Simulation summary

Compound  Space group  System  lab value  Theory  Remark  Result
MoSe2(bottom)/MoSe2(middle)/WSe2(top) trilayer in AbA CaC AcA registry  -  stacking listed bottom to top, anions in uppercase, layers strained to a common in-plane lattice constant  -  HSE06 on r2SCAN+rVV10 geometries  not checked against measurements  E_VBM(Γ) − E_vac (top side) -5.408 eV; layer-resolved VBM weight (layer 1, numbered bottom to top) 16 %; layer-resolved VBM weight (layer 2, numbered bottom to top) 52 %; layer-resolved VBM weight (layer 3, numbered bottom to top) 32 %; conduction band edge at K with respect to the vacuum level above the slab -3.782 eV; contribution of layer 1 from the bottom to the conduction band minimum 0.00 %
SrPd2Bi2  P21/m  DFT-r2SCAN optimised structure, b_0 < a_0 < c_0  -  r2SCAN + spin-orbit coupling  without dispersion, so weakly bound layers or chains may lie too far apart  ⟨v_F⟩ 5.06 ×10⁵ m/s
amorphous HfO2 with 6.7 OH per nm²  -  methoxo(methyl)bis(methylcyclopentadienyl)hafnium adsorbed on a full inhibitor layer of bis(dimethylamino)dimethylsilane (bound by SiMe2(NMe2)2 + H* → SiC4H12N* + C2H7N; 1.7 per nm²), 1.19 nm² cell  -  transition-state theory on r2SCAN+rVV10  not checked against measurements; one patch of a glass that a learned potential made; with estimated vibrations  log10 of the rate coefficient for molecular desorption in s⁻¹ at 150 °C 11.7
amorphous SiO2 with 4.1 OH per nm²  -  reaction O-H* + Ru(EtCp)2 → O-Ru(EtCp)* + EtCpH (Ru(EtCp)2 = bis(ethylcyclopentadienyl)ruthenium) at a full inhibitor layer of (3-aminopropyl)triethoxysilane (bound by APTES + H* → SiC7H18NO2* + C2H6O; 1.4 per nm²), less one molecule per cell,, 1.45 nm² cell  -  r2SCAN+rVV10  one patch of a glass that a learned potential made; the slab has a lower form  Bader partial charge on the reacting O atom in the transition-state structure -1.47 e; Bader partial charge on the reacting H atom in the transition-state structure 0.48 e; Bader partial charge on the reacting Ru atom in the transition-state structure 0.76 e; Bader partial charge on the reacting C atom in the transition-state structure -0.21 e
σ-Ta2Al  P42/mnm  -  formation enthalpy -34.2 kJ/mol (298 K, Knudsen effusion mass spectrometry)  rev-vdW-DF2  -  E_f -0.2 eV/atom
δ-titanium nitride  -  diffusion of Ti-site Ag via Ti vacancies, path: the lowest for long-range travel  -  PBEsol  a rival form or path lies close; not checked against measurements  energy barrier to migration with the cell volume changed hydrostatically by -1.5% 3.597 eV; energy barrier to migration with the cell volume changed hydrostatically by +1.5% 3.291 eV; migration energy at -2% biaxial strain in the (001) plane for the most favorable orientation 3.706 eV; migration energy at +2% biaxial strain in the (001) plane for the most favorable orientation 3.114 eV; lowest migration barrier over all orientations with uniaxial stress along [100] giving -1% strain 3.511 eV; lowest migration barrier over all orientations with uniaxial stress along [100] giving +1% strain 3.376 eV
alpha-aluminum oxide  -  Co_{Al} defect, energetically preferred configuration in each charge state  -  HSE06  not checked against measurements  trap level E_t − E_v (+/0) 1.12 eV; shift per unit pressure of the (+1/0) defect level measured from the valence band edge, E_T − E_V 0 meV/GPa; pressure coefficient of E_C − ε(+1/0) 52 meV/GPa
Nb  Im-3m  Cu migration by the vacancy mechanism, path: the lowest for long-range travel, on Nb's site, paired with a vacancy of Nb  -  PBEsol  an unconfirmed saddle; this method missed its lab check  pressure derivative of the migration barrier, dE_m/dP 2.1 Å³
single Ru adatom on Mo(110) with 0.25 ML In substituted into the top layer  -  -  -  RPBE  not checked against measurements; the added element's arrangement is assumed  minimum activation energy for surface diffusion by hopping 1.420 eV; exchange diffusion barrier with a surface atom 1.680 eV
N2O on the bare ruthenium (0001) surface  -  coverage 0.99 × 10¹⁴ cm⁻², molecular state  -  rev-vdW-DF2  at best metastable, as a reacted form is lower in r2SCAN+rVV10  shortest bond from adsorbate N to surface Ru 1.99 angstrom
tetragonal (P42/nmc) HfO2:In with In at a cation-site fraction of 18.8% and compensating V_O at an O-site fraction of 4.69%  -  fully relaxed Hf26In6O61 supercell, one special quasi-random structure  -  HSE06 on r2SCAN+rVV10 geometries  not checked against measurements; the tetragonal cell is distorted, and is tetragonal only on average  calculated electronic band gap (counting any defect levels) 4.6 eV
CaF2  Fm-3m  vacancy of Ca next to a vacancy of F, charge -1, atom: Ca with 7 F at 2.22 to 2.35 Å, 2.5 Å from the defect  -  r2SCAN ΔSCF  such values missed their lab check, which had only other elements  change in calcium 2p binding energy from its perfect-crystal value -0.46 eV; initial-state Ca 2p binding-energy shift with respect to the pristine crystal -0.45 eV; screening contribution to the Ca 2p binding-energy shift with respect to the pristine crystal -0.01 eV
surface step MoF6* + H* ⟶ MoF5* + HF* on Mo3Si(110) terminated by Si  -  -  -  harmonic transition-state theory on optB88-vdW//rev-vdW-DF2  the same calculation in rev-vdW-DF2 missed its lab check on barriers  lg(k_f/s⁻¹) at 200 °C, site-normalised, unit coverages -3.0; lg(k_f/s⁻¹) at 300 °C, site-normalised, unit coverages -0.2; lg(k_f/s⁻¹) at 400 °C, site-normalised, unit coverages 1.8; log10(k_rev/s⁻¹) at 300 °C, per site at unit coverages -0.4
C40 vanadium disilicide  -  r2SCAN lattice parameters and atomic positions  -  HSE06 + Boltzmann transport with a constant mean free path  the same calculation in r2SCAN missed its lab check  ordinary Hall effect (OHE) coefficient in a weak a-axis magnetic field at 295 K (negative for electrons) 0.093 ×10⁻¹⁰ m³/C; low-field ordinary Hall coeff. (295 K, B ∥ c, n-type negative) 3.57 ×10⁻¹⁰ m³/C; ordinary R_H at 295 K (low-field limit, directional average, negative if electron-like) 1.25 ×10⁻¹⁰ m³/C
Pd at the Cu(111)/TaN(0001) coincidence interface with Ta-terminated WC-type TaN  -  solute replacing the most open Cu atom, one per 0.66 nm², 4:3 surface-cell coincidence, 30° rotation, strain on TaN -0.6% and -0.6%  -  r2SCAN  not checked against measurements; an idealized interface, with no sites tried inside the TaN  E_seg vs. substitutional solute in bulk Cu (E_seg < 0: segregation favored) -0.18 eV
the gas-phase ion-pair formation e⁻ + GaF2(OH) → GaF2⁺ + OH⁻ + e⁻  -  -  -  r2SCAN-D4//ωB97X-D3(BJ)  not checked against measurements  thermodynamic threshold energy at 0 K 11.83 eV